* orthorhombic ZnTiO3 (Cmc2_1): r2SCAN max. EO coefficient rij 41.6 pm/V, maximum electro-optic figure of merit n³r 500 pm/V, largest electro-optic n³r normalised to the permittivity along the field 9.22 pm/V